Calculated properties

the study of a defect (r2SCAN, against HSE06's band edges) gives Cr on Ge's site in Ge3N4 (P31c) a defect formation energy at mid-gap under the most favorable growth conditions of 1.18 eV.

the study of a defect (r2SCAN, against HSE06's band edges) gives the Cu$_{i}$ defect in orthorhombic ordered CdSe$_{0.25}$S$_{0.75}$ (Pmn2$_{1}$) a defect formation energy at mid-gap under the most favorable growth conditions of 0.62 eV and an interstitial formation energy at mid-gap (elemental reference) of 0.62 eV.

the study of a defect (r2SCAN, against HSE06's band edges) predicts that the Ti$_{As}$ defect in tetragonal MgAs$_{2}$ (I4$_{1}$22) has a defect formation energy at mid-gap under the most favorable growth conditions of 3.42 eV.

the study of a defect (r2SCAN, against HSE06's band edges) gives H on Cl's site in La2NHCl2 (Ibam) a defect formation energy at mid-gap under the most favorable growth conditions of 0.35 eV.

the study of a defect (r2SCAN, against HSE06's band edges) predicts that the Li$_{i}$ defect in monoclinic Sn$_{3}$GeO$_{5}$ (P2$_{1}$) has a defect formation energy at mid-gap under the most favorable growth conditions of 1.32 eV and an interstitial formation energy at mid-gap (elemental reference) of -0.86 eV.

the study of a defect (r2SCAN, against HSE06's band edges) predicts that the Cr$_{B}$ defect in tetragonal AgBS$_{2}$ (I-42d) has a defect formation energy at mid-gap under the most favorable growth conditions of 1.13 eV.

the study of a defect (r2SCAN+rVV10, against HSE06's band edges) gives Mo on Mg's site in Mg3Se2S (Cc) a defect formation energy at mid-gap under the most favorable growth conditions of 2.59 eV.

the study of a defect (r2SCAN, against HSE06's band edges, with one trapped carrier's self-interaction removed) predicts that the Cu$_{Mg}$ defect in rhombohedral MgB$_{9}$N (R-3m) has a defect formation energy at mid-gap under the most favorable growth conditions of 0.63 eV and a defect formation energy at mid-gap on the lowest-energy site under the most favorable growth conditions of 0.63 eV.

the study of a defect (r2SCAN, against HSE06's band edges) predicts that Cr on Si's site in alpha-quartz SiO2 (P3221) has a defect formation energy at mid-gap under the most favorable growth conditions of 1.38 eV.

the study of a defect (r2SCAN, against HSE06's band edges) gives the Cu$_{i}$ defect in 14H-SiC (P3m1) a defect formation energy at mid-gap under the most favorable growth conditions of 4.51 eV and an interstitial incorporation energy of copper from its elemental phase, with the Fermi level at the centre of the band gap of 4.51 eV.

the study of a defect (r2SCAN, against HSE06's band edges, with one trapped carrier's self-interaction removed) predicts that the F$_{i}$ defect in hexagonal Ca$_{3}$SbBO$_{3}$ (P6$_{3}$/mmc) has a defect formation energy at mid-gap under the most favorable growth conditions of 1.17 eV and an interstitial formation energy at mid-gap (elemental reference) of -4.03 eV.

the study of a defect (r2SCAN, against HSE06's band edges) predicts that vanadium on the Si site in orthorhombic ordered MgGe$_{0.5}$Si$_{0.5}$N$_{2}$ (Pmn2$_{1}$) has a defect formation energy at mid-gap under the most favorable growth conditions of 0.62 eV.

the study of a defect (r2SCAN+rVV10, against HSE06's band edges) predicts that the Li$_{Al}$ defect in tetragonal AgCd$_{2}$AlTe$_{4}$ (I-42m) has a defect formation energy at mid-gap under the most favorable growth conditions of 0.83 eV.

the study of a defect (r2SCAN, against HSE06's band edges) predicts that the H$_{i}$ defect in monoclinic WO$_{3}$ (P2$_{1}$/c) has a defect formation energy at mid-gap under the most favorable growth conditions of -0.97 eV.

the study of a defect (r2SCAN, against HSE06's band edges) gives Si on P's site in Ga2BiP (I-42d) a defect formation energy at mid-gap under the most favorable growth conditions of 0.23 eV.

the study of a defect (r2SCAN+rVV10, against HSE06's band edges) predicts that the Mn$_{i}$ defect in β-GaS (P6$_{3}$/mmc) has a defect formation energy at mid-gap under the most favorable growth conditions of 1.36 eV and an interstitial formation energy at mid-gap (elemental reference) of 0.69 eV.

the study of a defect (r2SCAN, against HSE06's band edges) gives the Zn$_{Sn}$ defect in hexagonal Sn$_{5}$W$_{8}$O$_{22}$ (P6$_{3}$/m) a defect formation energy at mid-gap under the most favorable growth conditions of 0.70 eV.

the study of a defect (r2SCAN+rVV10, against HSE06's band edges) predicts that the K$_{i}$ defect in monoclinic Sb$_{3}$AsTe$_{6}$ (P2$_{1}$/m) has a defect formation energy at mid-gap under the most favorable growth conditions of 0.94 eV and an interstitial formation energy at mid-gap (elemental reference) of -1.20 eV.

the study of a defect (r2SCAN+rVV10, against HSE06's band edges) predicts that the P$_{i}$ defect in orthorhombic PrTeI (Pmmn) has a defect formation energy at mid-gap under the most favorable growth conditions of 2.14 eV and an interstitial formation energy at mid-gap (elemental reference) of 2.05 eV.

the study of a defect (r2SCAN+rVV10, against HSE06's band edges) gives the Mg$_{i}$ defect in α-HgS a defect formation energy at mid-gap under the most favorable growth conditions of 1.67 eV and an interstitial formation energy at mid-gap (elemental reference) of -1.24 eV.

the study of a defect (r2SCAN, against HSE06's band edges) predicts that the C$_{i}$ defect in cubic ordered Mg$_{0.75}$Hg$_{0.25}$S (P-43m) has a defect formation energy at mid-gap under the most favorable growth conditions of 4.97 eV and an interstitial formation energy at mid-gap (elemental reference) of 4.97 eV.

the study of a defect (r2SCAN+rVV10, against HSE06's band edges, with one trapped carrier's self-interaction removed) predicts that the Na$_{Zn}$ defect in trigonal ordered Cd$_{0.2}$Zn$_{0.8}$Te (P3m1) has a defect formation energy at mid-gap under the most favorable growth conditions of 0.28 eV.

the study of a defect (r2SCAN, against HSE06's band edges) gives the Hg$_{Ga}$ defect in tetragonal CuZn$_{2}$GaTe$_{4}$ (I-42m) a defect formation energy at mid-gap under the most favorable growth conditions of -0.04 eV.

the study of a defect (r2SCAN, against HSE06's band edges) predicts that interstitial Ag in X2-Sc2SiO5 (C2/c) has a defect formation energy at mid-gap under the most favorable growth conditions of 3.00 eV and an interstitial formation energy at mid-gap (elemental reference) of 3.00 eV.